Calculated properties

triclinic SrLa2NiTe5 in P1 by r²SCAN (remark: the magnetic order is undecided) -> net magnetic moment μ 0.11 Bohr magnetons per atom